| Formula | Space group | Case | Functional | Result |
|---|---|---|---|---|
| olivine-type Mg<sub>2</sub>GeSe<sub>4</sub> | - | - | AMSET without the carriers' screening of phonons (r2SCAN's bands fitted to HSE06's, with spin-orbit coupling) | share of polar phonons in the pure crystal's scattering of holes at 900 K 97 %; ratio of the best axis's peak power factor with holes at 900 K by AMSET to the worst axis's at that doping 3.3; peak power factor with holes at 900 K by AMSET along the best axis 6.3 μW/(cm K²); conductivity with 10¹⁹ holes per cm³ at 900 K by AMSET 3 S/cm; mobility with 10¹⁹ holes per cm³ at 900 K by AMSET 2 cm²/(V s) |
| Ag<sub>3</sub>Ge<sub>5</sub>P<sub>6</sub> | I-43m | temperature: 900, bands: hse06, carriers: holes, doping: 19 | AMSET without the carriers' screening of phonons (r2SCAN's bands fitted to HSE06's, with spin-orbit coupling) | share of polar phonons in the pure crystal's scattering of holes at 900 K 79 %; rate at which polar phonons scatter holes in the pure crystal at 900 K 44.8 per ps; Seebeck coefficient with 10¹⁹ holes per cm³ at 900 K by AMSET 495 μV/K |
| Sn2TeS | Pmn21 | temperature: 900, bands: hse06, carriers: holes, doping: 19 | AMSET without the carriers' screening of phonons (r2SCAN's bands fitted to HSE06's, with spin-orbit coupling) | share of polar phonons in the pure crystal's scattering of holes at 900 K 82 %; rate at which polar phonons scatter holes in the pure crystal at 900 K 121.4 per ps; Seebeck coefficient with 10¹⁹ holes per cm³ at 900 K by AMSET 355 μV/K |